amorphous HfO₂ surface with an OH density of 6.7 nm⁻², reaction [C2H5O]* + Hf(NEtMe)4 → NEtMe* + [C2H5O]Hf(NEtMe)3 (Hf(NEtMe)4 = tetrakis(ethylmethylamido)hafnium) at a full inhibitor layer of ethanol (bound by EtOH + OH* → C2H5O* + H2O; 5.9 per nm²), less one molecule per cell,, 1.19 nm² supercell; rev-vdW-DF2//r2SCAN+rVV10 (remark: not checked against measurements; one patch of a glass that a learned potential made); final-state energy with products adsorbed, relative to reactants at infinite separation: -0.34 eV